- Ru(acac)2(CO)2 adsorbed on Al-terminated RuAl(100), acac: acetylacetonate: optB88-vdW//rev-vdW-DF2 (remark: the same calculation in rev-vdW-DF2 missed its lab check on binding energies) harmonic free energy of adsorption at 10 Pa (200 °C) -3.28 eV, harmonic free energy of adsorption at 10 Pa (300 °C) -2.94 eV, harmonic free energy of adsorption at 10 Pa (400 °C) -2.60 eV
- Al(N(CH3)2)I2 adsorbed on Al/Cu-terminated θ-CuAl2(101): optB88-vdW//rev-vdW-DF2 (remark: the same calculation in rev-vdW-DF2 missed its lab check on binding energies) harmonic free energy of adsorption at 10 Pa (200 °C) -0.91 eV, harmonic free energy of adsorption at 10 Pa (300 °C) -0.62 eV, harmonic free energy of adsorption at 10 Pa (400 °C) -0.33 eV
- AlHCl2* on Al-terminated D0₂₃ (tI16) ZrAl3(110): RPBE//rev-vdW-DF2 (remark: the same calculation in rev-vdW-DF2 missed its lab check on binding energies) harmonic free energy of adsorption at 10 Pa (200 °C) -0.20 eV, harmonic free energy of adsorption at 10 Pa (300 °C) 0.06 eV, harmonic free energy of adsorption at 10 Pa (400 °C) 0.32 eV
- CH2CHCHCCH2 adsorbed on Al/Cu-terminated η2-CuAl(001) (axes b < c < a): r2SCAN+rVV10//rev-vdW-DF2 (remark: the same calculation in rev-vdW-DF2 missed its lab check on binding energies) harmonic free energy of adsorption at 10 Pa (200 °C) -1.14 eV, harmonic free energy of adsorption at 10 Pa (300 °C) -0.84 eV, harmonic free energy of adsorption at 10 Pa (400 °C) -0.53 eV
- Ni(CO)4 adsorbed on Al/Ni-terminated NiAl(110): rev-vdW-DF2 (remark: this method missed its lab check on binding energies) harmonic free energy of adsorption at 10 Pa (200 °C) -0.41 eV, harmonic free energy of adsorption at 10 Pa (300 °C) -0.15 eV, harmonic free energy of adsorption at 10 Pa (400 °C) 0.12 eV
- CH3N(CH3)CH2CHCH2* on Al-terminated Ni2Al3(10-11): r2SCAN+rVV10//rev-vdW-DF2 (remark: the same calculation in rev-vdW-DF2 missed its lab check on binding energies) harmonic free energy of adsorption at 10 Pa (200 °C) -1.27 eV, harmonic free energy of adsorption at 10 Pa (300 °C) -0.95 eV, harmonic free energy of adsorption at 10 Pa (400 °C) -0.64 eV